First-principles data

La3Al3Si [Imm2], (010) surface, 11.0 Å film
functional: HSE
work function φ: 3.4 eV

ordered Ga0.5Al0.5P [R-3m, no. 166], (0001)-oriented surface, 12.9 Å film
functional: SG4
work function φ: 4.4 eV

AuPt [Cmmm, no. 65], (100)-oriented surface, 5.6 Å film
functional: r2SCAN+SOC
work function φ: 5.1 eV

Au2IrMg3 [P4/mmm, no. 123], (110)-oriented surface, 4.4 Å film
functional: MS0
work function φ: 3.7 eV

CF2Ti2, neutral F vacancy in a sheet, 45-atom cell
functional: r2SCAN+D3(BJ)-ATM
remark: doubtful
work function φ: 4.5 eV

Nb3W [R-3m, no. 166], (0001)-oriented surface, 5.6 Å film
functional: GGA-PBEsol
work function φ: 3.7 eV

Cr7V [I4/mmm, no. 139], (100)-oriented surface, 10.0 Å film
functional: r2SCAN+rVV10
work function φ: 5.0 eV

AgAuInY [F-43m, no. 216], (110)-oriented surface, 4.9 Å film
functional: TM
work function φ: 3.9 eV